DFT results

reaction Sc(N(CH3)2)2* + H* → Sc(N(CH3)2)* + HN(CH3)2* on Sc/Si-terminated ScSi(010) (axes c < a < b) by optB88-vdW//rev-vdW-DF2 (remark: this method puts whole depositions too far uphill) → reaction energy with each species adsorbed separately 1.40 eV
the reaction CHCHCHCHCHCHO* → CHCHCCHCHCHO* + H* on Rh(100) by r²SCAN+rVV10//rev-vdW-DF2 (remark: not checked against measurements) → reaction energy with each species adsorbed separately -0.35 eV
reaction Al(MeCp)I* → Al(MeCp)* + I* on Al-terminated D023-ZrAl3(110) by RPBE//rev-vdW-DF2 (remark: this method puts whole depositions too far uphill) → reaction energy with each species adsorbed separately -0.40 eV
vitreous HfSiO4, reaction Si-O + NH3 → Si-NH2 + H-O of one molecule with one Si-O bond, one bond selected for low product energy, r = 1.59 Å, CN(attacked Si) = 4 O, CN(leaving O) = 1 Si + 1 Hf, angle at the leaving atom 103° by rev-vdW-DF2 on r²SCAN+rVV10 geometries (remark: the same calculation in r2SCAN+rVV10 missed its lab check on reaction energies; a learned potential made the glass; other bonds change too; the search is unsure in glasses with a metal) → energy of the product minus that of the free molecule plus the empty glass -0.54 eV
Ge-terminated Si(001)-(2×1), clean apart from the reaction site, with Ge as the top atomic layer, reaction GeCl3* → GeCl2* + Cl* (decomposition of an adsorbed fragment; the group's Cl moves to a surface Ge atom that is two bonds from its site, and its Ge atom bonds to a surface Ge atom that is two bonds from its site) at the two atoms of one dimer (Ge-GeCl3 and Ge-Cl), surface cell area 2.36 nm² by RPBE//r²SCAN+rVV10 (remark: not checked against measurements) → reaction energy to the product, at the best site found -0.31 eV
vitreous SnO2, reaction Sn-O + HCl → Sn-Cl + H-O of one molecule with one Sn-O bond, for one 1.92 Å Sn–O bond chosen for its low-energy transition state, attacked Sn coordinated by 6 O, leaving O by 2 Sn, Sn–O–Sn angle 140° by rev-vdW-DF2 on r²SCAN+rVV10 geometries (remark: the same calculation in r2SCAN+rVV10 missed its lab check on reaction energies; a learned potential made the glass; other bonds change too; the search is unsure in glasses with a metal; the molecule falls apart with no barrier; the attacked bond doesn't fully break) → energy of the product minus that of the free molecule plus the empty glass -0.05 eV
otherwise bare GaSb(110), reaction AsH2* + H* → AsH* + H2(g) (elimination from an adsorbed fragment; the group's H leaves with the other site's H) at two bonded surface atoms (Ga-AsH2 and Sb-H), surface cell area 1.58 nm² by RPBE//r²SCAN+rVV10 (remark: not checked against measurements; the path's product lies well above the lowest) → ΔE_rxn (separated products) 0.15 eV, ΔE_rxn (adsorbed products, before desorption) 0.17 eV, desorption energy of the gaseous product -0.02 eV
H2* → 2 H* on CH2CHCH2-precovered Ru(0001) (2.9 CH2CHCH2/nm²), 1.02 nm² surface supercell by optB88-vdW//rev-vdW-DF2 (remark: not checked against measurements) → reaction energy with each species adsorbed separately -0.66 eV